Simulation summary

Crystal; Case; Method; Remark; Result
a free-standing (011) film of 8 cation layers cut from polar orthorhombic (Pca21) HfO2; polar axis c, in-plane lattice relaxed, with areas as cut, bare, faces named by its polarization as cut; r2SCAN+rVV10; "not checked against measurements; the film left that phase as it relaxed, and what it became depends on the search"; cation sublattice layer spacing L7–L8 (L1 at the positive face of the polarization P) 1.090 Å
an extra Mg atom in amorphous AlN; charge 0, mean over cells' lowest sites; HSE06 on r2SCAN geometries; "not checked against measurements; a learned potential made the glass"; dissolution energy with respect to a free Mg atom -0.73 eV
gaseous NSi2H6⁺; singlet, rearranged, cation of: disilylaminyl radical; ωB97X-D3(BJ); -; E_ZPE 1.617 eV
amorphous Al2O3 with 7.2×10¹⁴ OH/cm²; "reaction [C2F3O2]* + MoO2Cl2 → Cl* + [C2F3O2]MoO2Cl* at a full inhibitor layer of CF3COOH (bound by CF3COOH + OH* → C2O2F3* + H2O; 3.6 per nm²), less one molecule per cell,, 1.11 nm² cell"; HSE06-D3(BJ)//r2SCAN+rVV10; "not checked against measurements; one patch of a glass that a learned potential made; the slab has a lower form"; "E_TS relative to the separated reactants 0.37 eV; activation barrier relative to the adsorbed state 1.55 eV"